[MACE-MPA-0 (machine-learned potential)] BaSrPb₂O₆ (space group No. 123): lowest optical phonon at the zone centre (negative if imaginary) = -83.22 cm⁻¹